At the r²SCAN+D4 level, a neutral phosphorus vacancy (V_P) (site 3 of 4) in In2Ga5P4As3 [Cm, No. 8] (pure-element reservoirs, 28-atom supercell) shows a formation energy of 3.97 eV.

At the DFT-HSE06 level, neutral boron in an interstitial position (B_i) in Hf4CuGa [P4/mcc, No. 124] (pure-element reservoirs, 24-atom supercell) (remark: doubtful: it includes the strain energy of another functional's geometry) shows a formation energy of 0.11 eV.

According to DFT-r2SCAN, a neutral Sn vacancy (site 3 of 3) in SrNb6Sn6 [P6/mmm] (26-atom cell, from the pure elements) has a formation energy of 3.16 eV.

According to DFT-PBEsol, neutral gallium on the iron site (Ga_Fe) (site 4 of 4) in Hf3Fe8Ga [Cm, No. 8] (pure-element reservoirs, 36-atom supercell) has a formation energy of -0.14 eV.

According to vdW-DF3-opt2, neutral scandium on the rhodium site (Sc_Rh) in Sc3Rh2PdGa3 [P31m, No. 157] (pure-element reservoirs, 27-atom supercell) (remark: doubtful: it includes the strain energy of another functional's geometry) has a formation energy of 2.36 eV.

At the DFT-HSE06 level, neutral interstitial sodium (Na_i) in ordered Rb0.2Na0.8I [C2/m, No. 12] (pure-element reservoirs, 30-atom supercell) (remark: doubtful: it includes the strain energy of another functional's geometry) shows a formation energy of 2.02 eV.

According to MACE-MPA-0 (machine-learned potential), a neutral O interstitial in NaBaNb2O6 [Cmmm] (30-atom cell, from the pure elements) has a formation energy of -1.58 eV.

According to r²SCAN+rVV10, neutral aluminum on the nickel site (Al_Ni) in NiAgCu4Al2 [R3m, No. 160] (pure-element reservoirs, 32-atom supercell) has a formation energy of 0.34 eV.

According to rVV10, a neutral H vacancy in H3SBr [R3m] (35-atom cell, from the pure elements) has a formation energy of 1.13 eV.

At the DFT-r2SCAN level, neutral zirconium on the tellurium site (Zr_Te) (next to 2 Ti and 1 Zr) in a sheet of Zr2TiTe6 (pure-element reservoirs, 27-atom supercell) shows a formation energy of 2.67 eV.

At the r²SCAN+rVV10 level, a neutral oxygen vacancy (V_O) (site 2 of 2) in K2PbCr2O8 [R-3m, No. 166] (pure-element reservoirs, 26-atom supercell) shows a formation energy of 3.21 eV.

At the DFT-r2SCAN level, a neutral germanium vacancy (V_Ge) (next to 2 Ge, 1 Mo and 5 Pt) in MoPt2SiGe2 [Pmc2_1, No. 26] (pure-element reservoirs, 24-atom supercell) shows a formation energy of 2.06 eV.